{"formula": "Pca2_1 HfO2 (101) slab in vacuum (12 cation layers)", "case": "polarization along c, 1 F⁻ adsorbed on the positive surface and 1 O replaced by F on the negative surface per 36 Å² cell", "xc": "r2SCAN+rVV10", "remark": "not checked against measurements", "avg. cation Bader charge, cation layer no. 1 from positive polar face [e]": 2.61, "avg. cation Bader charge, cation layer no. 2 from positive polar face [e]": 2.65, "avg. cation Bader charge, cation layer no. 3 from positive polar face [e]": 2.67, "avg. cation Bader charge, cation layer no. 4 from positive polar face [e]": 2.66, "avg. cation Bader charge, cation layer no. 5 from positive polar face [e]": 2.66, "avg. cation Bader charge, cation layer no. 6 from positive polar face [e]": 2.66}
{"formula": "a free-standing (110) film of 8 cation layers cut from monoclinic (P21/c) Hf0.5Zr0.5O2", "case": "Hf and Zr in alternate planes, at +1.5% biaxial strain, bare", "xc": "r2SCAN+rVV10", "remark": "not checked against measurements", "mean QTAIM charge of the cations in cation plane 1 from the surface with the higher vacuum level [e]": 2.59, "mean QTAIM charge of the cations in cation plane 2 from the surface with the higher vacuum level [e]": 2.65, "mean QTAIM charge of the cations in cation plane 3 from the surface with the higher vacuum level [e]": 2.66, "mean QTAIM charge of the cations in cation plane 4 from the surface with the higher vacuum level [e]": 2.66, "mean QTAIM charge of the cations in cation plane 5 from the surface with the higher vacuum level [e]": 2.66, "mean QTAIM charge of the cations in cation plane 6 from the surface with the higher vacuum level [e]": 2.66}
{"formula": "a free-standing (001) film of 6 cation layers cut from monoclinic (P21/c) ZrO2", "case": "with 1 × (O replaced by 2 Cl) on each face per 27 Å² cell", "xc": "r2SCAN+rVV10", "remark": "not checked against measurements", "layer-averaged cation Bader charge (cation layer 1 from the surface, mean of top and bottom) [e]": 2.59, "layer-averaged cation Bader charge (cation layer 2 from the surface, mean of top and bottom) [e]": 2.67, "layer-averaged cation Bader charge (cation layer 3 from the surface, mean of top and bottom) [e]": 2.68}